According to GFN1-xTB (tight binding), aluminum gallium arsenide (Al$_5$GaAs$_6$) (P31m, no. 157) has an elastic modulus C$_{44}$ of 22.94 GPa, a ν (Hill average) of 0.309, an empirical-model Hv of 4.318 GPa, a longitudinal wave speed c$_L$ in a polycrystal of 5.020 km s⁻¹, a transverse wave speed c$_T$ in a polycrystalline solid of 2.639 km s⁻¹ and a θ$_D$^el of 313.3 K.
At the GFN1-xTB (tight binding) level, In$_3$P$_2$As (P3m1, no. 156) shows an elastic modulus C$_{44}$ of 17.97 GPa.
According to LDA, Fe (Fm$\bar{3}$m, no. 225) has an elastic modulus C$_{44}$ of 276.2 GPa, a ν (Hill average) of 0.258, a longitudinal wave speed c$_L$ in a polycrystal of 7.944 km s⁻¹, a transverse wave speed c$_T$ in a polycrystalline solid of 4.537 km s⁻¹ and a θ$_D$^el of 705.5 K. Experimentally, Fe (Im-3m) has a Poisson's ratio of 0.3 (polycrystalline average), a longitudinal speed of sound of 5.85 km/s (293 K, isotropic solid), a transverse speed of sound of 3.2 km/s (isotropic average) and a Debye temperature of 453 K (calorimetric, fitted to heat capacity curve).
According to PW91, lead tin telluride (PbSnTe$_2$) (P4/mmm, no. 123) has an elastic modulus C$_{44}$ of 15.36 GPa, a ν (Hill average) of 0.236, a longitudinal wave speed c$_L$ in a polycrystal of 3.277 km s⁻¹, a transverse wave speed c$_T$ in a polycrystalline solid of 1.925 km s⁻¹ and a θ$_D$^el of 195.8 K. In the lab, Pb0.50Sn0.50Te (alloy, NaCl type, Fm-3m) shows a Debye temperature of 181.7 K (6.8e+19 carriers per cm³, from elastic constants).
According to SevenNet-0 (machine-learned potential), indium gallium aluminum oxide (InGa$_2$AlO$_6$) (R3, no. 146) has an elastic modulus C$_{44}$ of 65.39 GPa, a ν (Hill average) of 0.319, a longitudinal wave speed c$_L$ in a polycrystal of 6.892 km s⁻¹, a transverse wave speed c$_T$ in a polycrystalline solid of 3.552 km s⁻¹ and a θ$_D$^el of 542.4 K.
At the PET-OMat-S (machine-learned potential) level, Sn4GeSTe4 (R3m) shows an elastic modulus C$_{44}$ of 11.97 GPa, a ν (Hill average) of 0.318, a longitudinal wave speed c$_L$ in a polycrystal of 2.727 km s⁻¹, a transverse wave speed c$_T$ in a polycrystalline solid of 1.408 km s⁻¹ and a θ$_D$^el of 149.9 K.
At the SevenNet-l3i5 (machine-learned potential) level, MgZnSn2O6 (R3) shows an elastic modulus C$_{44}$ of 41.88 GPa, a ν (Hill average) of 0.323, a longitudinal wave speed c$_L$ in a polycrystal of 6.040 km s⁻¹, a transverse wave speed c$_T$ in a polycrystalline solid of 3.086 km s⁻¹ and a θ$_D$^el of 451.7 K.
At the r2SCAN level, Th$_2$SbO$_2$I (P4mm, no. 99) (lattice fixed to that of Th$_2$AsO$_2$I) shows an elastic modulus C$_{44}$ of 44.58 GPa, a ν (Hill average) of 0.143, a longitudinal wave speed c$_L$ in a polycrystal of 2.962 km s⁻¹, a transverse wave speed c$_T$ in a polycrystalline solid of 1.911 km s⁻¹ and a θ$_D$^el of 219.9 K.
At the SevenNet-l3i5 (machine-learned potential) level, the Mn-Co-Pd-Ni compound MnCoPd$_3$Ni$_3$ (P$\bar{4}$m2, no. 115) shows an elastic modulus C$_{44}$ of 88.83 GPa, a ν (Hill average) of 0.336, a longitudinal wave speed c$_L$ in a polycrystal of 5.213 km s⁻¹, a transverse wave speed c$_T$ in a polycrystalline solid of 2.592 km s⁻¹ and a θ$_D$^el of 368.9 K.
At the PET-OMat-S (machine-learned potential) level, titanium molybdenum nitride (TiMoN$_2$) (P$\bar{6}$m2, no. 187) shows an elastic modulus C$_{44}$ of 141.8 GPa, a ν (Hill average) of 0.271, a longitudinal wave speed c$_L$ in a polycrystal of 8.317 km s⁻¹, a transverse wave speed c$_T$ in a polycrystalline solid of 4.665 km s⁻¹ and a θ$_D$^el of 722.7 K.
According to PET-OMat-S (machine-learned potential), the Hf-Au compound HfAu$_3$ (R$\bar{3}$m, no. 166) has an elastic modulus C$_{44}$ of 38.79 GPa, a ν (Hill average) of 0.409, a longitudinal wave speed c$_L$ in a polycrystal of 3.216 km s⁻¹, a transverse wave speed c$_T$ in a polycrystalline solid of 1.260 km s⁻¹ and a θ$_D$^el of 160.2 K.
At the PBE level, Ga$_3$PAs$_2$ (P3m1, no. 156) (lattice fixed to that of In$_3$PAs$_2$) (remark: doubtful) shows an elastic modulus C$_{44}$ of 26.30 GPa, a ν (Hill average) of -0.019, a longitudinal wave speed c$_L$ in a polycrystal of 3.760 km s⁻¹, a transverse wave speed c$_T$ in a polycrystalline solid of 2.683 km s⁻¹ and a θ$_D$^el of 283.0 K.
According to PET-OMat-S (machine-learned potential), Zn$_2$SeTe (P$\bar{4}$m2, no. 115) has an elastic modulus C$_{44}$ of 31.20 GPa, a ν (Hill average) of 0.290, a longitudinal wave speed c$_L$ in a polycrystal of 3.858 km s⁻¹, a transverse wave speed c$_T$ in a polycrystalline solid of 2.099 km s⁻¹ and a θ$_D$^el of 233.7 K.
According to revPBE, Ag (Fm$\bar{3}$m, no. 225) has an elastic modulus C$_{44}$ of 37.04 GPa, a ν (Hill average) of 0.357, a longitudinal wave speed c$_L$ in a polycrystal of 3.377 km s⁻¹, a transverse wave speed c$_T$ in a polycrystalline solid of 1.591 km s⁻¹ and a θ$_D$^el of 201.8 K. When it is measured, the C44 is 46 GPa (cubic, single crystal, 298 K), the Poisson's ratio is 0.354 (treated as isotropic solid), the longitudinal speed of sound is 3600 m/s (typical value), the transverse speed of sound is 1610 m/s (298 K) and the Debye temperature is 215 K (fcc, 298 K).
At the PBEsol level, the Ni-In compound NiIn$_2$ (Fm$\bar{3}$m, no. 225) shows an elastic modulus C$_{44}$ of 37.01 GPa, a ν (Hill average) of 0.311, a longitudinal wave speed c$_L$ in a polycrystal of 4.200 km s⁻¹, a transverse wave speed c$_T$ in a polycrystalline solid of 2.198 km s⁻¹ and a θ$_D$^el of 273.4 K.
At the SevenNet-0 (machine-learned potential) level, ScLuAlInO$_6$ (R3, no. 146) shows an elastic modulus C$_{44}$ of 42.04 GPa, a ν (Hill average) of 0.291, a longitudinal wave speed c$_L$ in a polycrystal of 6.041 km s⁻¹, a transverse wave speed c$_T$ in a polycrystalline solid of 3.278 km s⁻¹ and a θ$_D$^el of 465.1 K.
According to PET-OMat-S (machine-learned potential), hafnium cobalt nickel silicide (HfCoNiSi$_2$) (I$\bar{4}$m2, no. 119) has an elastic modulus C$_{44}$ of 96.30 GPa, a ν (Hill average) of 0.302, a longitudinal wave speed c$_L$ in a polycrystal of 5.743 km s⁻¹, a transverse wave speed c$_T$ in a polycrystalline solid of 3.058 km s⁻¹ and a θ$_D$^el of 427.9 K.
At the MACE-MPA-0 (machine-learned potential) level, chromium niobium nitride (CrNbN$_2$) (R$\bar{3}$m, no. 166) shows an elastic modulus C$_{44}$ of 141.9 GPa, a ν (Hill average) of 0.364, a longitudinal wave speed c$_L$ in a polycrystal of 7.219 km s⁻¹, a transverse wave speed c$_T$ in a polycrystalline solid of 3.334 km s⁻¹ and a θ$_D$^el of 524.4 K.
According to PBE, SnSi5 (P3m1) (on the lattice of GeSi5) has an elastic modulus C$_{44}$ of 44.88 GPa.
According to revPBE, Ti (Fm$\bar{3}$m, no. 225) has an elastic modulus C$_{44}$ of 58.30 GPa.
According to PBEsol, calcium silicide (CaSi$_2$) (P6/mmm, no. 191) (lattice fixed to that of BaSi$_2$) has an elastic modulus C$_{44}$ of 9.53 GPa.
At the PET-OMat-S+D3(BJ) (machine-learned potential) level, In3Ga2AlP6 (P3m1) shows an elastic modulus C$_{44}$ of 31.06 GPa, a ν (Hill average) of 0.281, an empirical-model Hv of 5.557 GPa, a longitudinal wave speed c$_L$ in a polycrystal of 5.351 km s⁻¹, a transverse wave speed c$_T$ in a polycrystalline solid of 2.952 km s⁻¹ and a θ$_D$^el of 345.2 K.
According to MACE-MPA-0 (machine-learned potential), HfZrVN3 (P-3m1) has an elastic modulus C$_{44}$ of 126.5 GPa, a ν (Hill average) of 0.304, a longitudinal wave speed c$_L$ in a polycrystal of 6.622 km s⁻¹, a transverse wave speed c$_T$ in a polycrystalline solid of 3.513 km s⁻¹ and a θ$_D$^el of 527.4 K.
At the PET-MAD-S 1.6 (machine-learned potential) level, Mg$_5$S$_3$Se$_2$ (R3m, no. 160) shows an elastic modulus C$_{44}$ of 16.10 GPa.